Computed values

With PET-MAD (a learned potential), we obtain for O-covered Ni(111) an adsorption energy ΔE_O at θ = 1/4 ML of -3.59 eV, a differential E_ad of O (θ from 1/4 to 1/2 ML) of -2.61 eV, an adsorption energy of oxygen on increasing the coverage from 1/2 to 1 ML of -0.82 eV and a perpendicular stretch frequency ν_⊥ of O adatoms at 1/4 ML of 543 cm^-1. Calculations on O/Ir/Ru/Ir(111) at +1% strain with the mean of r2SCAN and BEEF-vdW yield an adsorption energy ΔE_O at θ = 1/4 ML of -1.54 eV, a differential E_ad of O (θ from 1/4 to 1/2 ML) of -0.971 eV, an adsorption energy of oxygen on increasing the coverage from 1/2 to 1 ML of -0.134 eV, a work function change at 1/4 ML of 0.09 eV, a perpendicular stretch frequency ν_⊥ of O adatoms at 1/4 ML of 491 cm^-1 and an energy of interchanging the first and second layers of the O-covered surface of -0.19 eV/atom. With r2SCAN (our DFT code, four layers), we obtain for O-covered Ru(0001) an adsorption energy ΔE_O at θ = 1/4 ML of -3.03 eV, a differential E_ad of O (θ from 1/4 to 1/2 ML) of -2.39 eV, an adsorption energy of oxygen on increasing the coverage from 1/2 to 1 ML of -1.82 eV, a work function change at 1/4 ML of 0.20 eV and a perpendicular stretch frequency ν_⊥ of O adatoms at 1/4 ML of 499 cm^-1. With PET-MAD (a learned potential), we obtain for an oxygen adlayer on a Be(0001) slab strained by -4.4% an adsorption energy ΔE_O at θ = 1/4 ML of -4.23 eV, a differential E_ad of O (θ from 1/4 to 1/2 ML) of -3.64 eV, an adsorption energy of oxygen on increasing the coverage from 1/2 to 1 ML of -0.757 eV and a perpendicular stretch frequency ν_⊥ of O adatoms at 1/4 ML of 546 cm^-1. With the mean of r2SCAN and BEEF-vdW, we obtain for an oxygen adlayer on a Pd(111) slab strained by -1.3% an adsorption energy ΔE_O at θ = 1/4 ML of -1.31 eV, a differential E_ad of O (θ from 1/4 to 1/2 ML) of -0.505 eV, an adsorption energy of oxygen on increasing the coverage from 1/2 to 1 ML of 0.835 eV, a perpendicular stretch frequency ν_⊥ of O adatoms at 1/4 ML of 459 cm^-1 and an energy of interchanging the first and second layers of the O-covered surface of 0.00 eV/atom. With r2SCAN (VASP), we obtain for O/Be/Ni/Be(0001) at +3% strain an adsorption energy ΔE_O at θ = 1/4 ML of -4.39 eV, a differential E_ad of O (θ from 1/4 to 1/2 ML) of -4.11 eV and an adsorption energy of oxygen on increasing the coverage from 1/2 to 1 ML of -3.02 eV. Calculations on an O adlayer on a monolayer Pd film on Ag(111) under an imposed strain of +2% with PET-MAD (a learned potential) yield an adsorption energy ΔE_O at θ = 1/4 ML of -2.57 eV, a differential E_ad of O (θ from 1/4 to 1/2 ML) of -1.86 eV, an adsorption energy of oxygen on increasing the coverage from 1/2 to 1 ML of -0.565 eV and a perpendicular stretch frequency ν_⊥ of O adatoms at 1/4 ML of 344 cm^-1. With PET-MAD (a learned potential), we obtain for O/Pt/Ir/Pt(111) at +0.6% strain an adsorption energy ΔE_O at θ = 1/4 ML of -2.14 eV, a differential E_ad of O (θ from 1/4 to 1/2 ML) of -1.53 eV, an adsorption energy of oxygen on increasing the coverage from 1/2 to 1 ML of -0.492 eV and a perpendicular stretch frequency ν_⊥ of O adatoms at 1/4 ML of 451 cm^-1. Calculations on an oxygen adlayer on a Re(0001) slab strained by +5% with the mean of r2SCAN and BEEF-vdW yield an adsorption energy ΔE_O at θ = 1/4 ML of -3.87 eV, a differential E_ad of O (θ from 1/4 to 1/2 ML) of -3.73 eV, an adsorption energy of oxygen on increasing the coverage from 1/2 to 1 ML of -3.21 eV, a work function change at 1/4 ML of 0.11 eV, a perpendicular stretch frequency ν_⊥ of O adatoms at 1/4 ML of 496 cm^-1 and an energy of interchanging the first and second layers of the O-covered surface of 0.00 eV/atom. Calculations on the +3.5%-strained Pt/Ir/Pd(111) surface (one Pt layer) with adsorbed oxygen with BEEF-vdW (Quantum ESPRESSO) yield an adsorption energy ΔE_O at θ = 1/4 ML of -1.09 eV, a differential E_ad of O (θ from 1/4 to 1/2 ML) of -0.842 eV, an adsorption energy of oxygen on increasing the coverage from 1/2 to 1 ML of -0.187 eV and a perpendicular stretch frequency ν_⊥ of O adatoms at 1/4 ML of 359 cm^-1. Calculations on O-covered Ag(111) with HSE06 (our DFT code) yield an adsorption energy ΔE_O at θ = 1/4 ML of 0.204 eV, a differential E_ad of O (θ from 1/4 to 1/2 ML) of 1.16 eV, an adsorption energy of oxygen on increasing the coverage from 1/2 to 1 ML of 2.28 eV and a work function change at 1/4 ML of 1.4 eV. With BEEF-vdW (VASP), we obtain for oxygen on Cu(111) at +1% strain an adsorption energy ΔE_O at θ = 1/4 ML of -1.44 eV, a differential E_ad of O (θ from 1/4 to 1/2 ML) of -0.143 eV, an adsorption energy of oxygen on increasing the coverage from 1/2 to 1 ML of 1.16 eV, a work function change at 1/4 ML of 1.1 eV and a perpendicular stretch frequency ν_⊥ of O adatoms at 1/4 ML of 430 cm^-1.